Computed values

compound & symmetry & system & functional & remark & result \\
\hline
monoclinic HfO2 & P2_1/c & interstitial fluorine & DD-RSH-CAM & a lower state may be missing; the guest may have taken a host atom's site; this method missed its lab check & charge-state transition level (1−/1+) referenced to the VBM 2.56 eV; charge-state transition level (1−/1+) under the CBM 4.22 eV \\
monoclinic ZrO2 (P21/c) containing Mo substituents at 12.5% of cation sites, with charge neutrality kept by cation vacancies at 6.25% of cation sites & - & σ = 0, single SQS configuration, Zr26Mo4O64 & r2SCAN meta-GGA & not checked against measurements & direction-averaged optical permittivity 5.00 \\
m-ZrO2 (-101) slab in vacuum (P21/c, 8 cation layers) & - & each face with 1 extra O in peroxide form per 35 Å² surface cell & HSE06 on r²SCAN+rVV10 geometries & this method missed its lab check; the k-mesh can miss a band edge & ionisation energy I from bulk Ev at the face with higher E_vac 9.01 eV; ionization energy (IE) from the bulk VBM to the lower of the two faces' vacuum levels 7.77 eV \\
bare Cu2O(111) & - & ordered monolayer of the thiol C8H18S (R-SH → RS* + H*, R = octyl, H* on a surface anion) & optB88-vdW on rev-vdW-DF2 geometries & not checked against measurements; a non-stoichiometric surface may be more stable; a small difference, which magnifies errors; at one density or more, the molecules pull a cation off the surface, and may etch it; at one density or more, includes a rearrangement of the surface & reaction energy ΔEr per molecule inserted into the monolayer (from 3.23 to 4.84 molecules/nm², negative if downhill) -2.6 eV \\
HfBi2 & Pnnm & r2SCAN structure, axes c < a < b & HSE06 hybrid DFT & without dispersion, so weakly bound layers or chains may lie too far apart & product of bulk resistivity and electron mean free path for current along a, with constant mean free path 131 ×10⁻¹⁶ Ω m²; resistivity–mean free path product for transport along b, constant-λ approximation 61.8 ×10⁻¹⁶ Ω m²; ρ₀λ product along c (constant mean free path approximation) 64.5 ×10⁻¹⁶ Ω m²; ratio λ/⟨σ⟩ of mean free path to direction-averaged conductivity (constant λ) 76.3 ×10⁻¹⁶ Ω m² \\
a-Si3N4 surface bearing 4.3 NH2 groups and 4.3 NH groups per nm² & - & reaction N-H* + CoCp(CO)2 → N-Co(CO)2* + CpH (CoCp(CO)2 = dicarbonyl(cyclopentadienyl)cobalt), 1.16 nm² of surface per supercell & r²SCAN+rVV10 & its edge-sharing tetrahedra may be unusually reactive; one patch of a glass that a learned potential made; the slab has a lower form & Co–N bond length of the newly formed bond in the product 1.87 Å \\
Si & - & substitutional gadolinium & r²SCAN with HSE06 band edges & not converged with the cell's size; a charge may not be stable; this method missed its lab check on levels & ZPL position for hole capture by a center of charge -1 0.72 eV \\
RuAl & Pm-3m & in compression along [100], other stresses relaxed & r2SCAN meta-GGA & past the first instability in r2SCAN & change in volume when compressed to 18% strain -5.4 %; change in volume when compressed to 19% strain -4.6 % \\